First-principles data

| formula | symmetry | case | theory | minimum optical phonon frequency ω$_{min}$ at the Γ point (imaginary modes negative) [cm-1] | average electronic part of the relative permittivity | zero-frequency electronic refractive index (directional average) | experiment |
|---|---|---|---|---|---|---|---|
| lithium nitrate | R$\bar{3}$c, no. 167 | +2.25% uniaxial deformation along [11$\bar{2}$0] | DFT (PBEsol) | 124.9 | 2.698 | 1.643 | unstrained LiNO3 (trigonal, R-3c): refractive index = 1.435 (at 589 nm, least principal value) |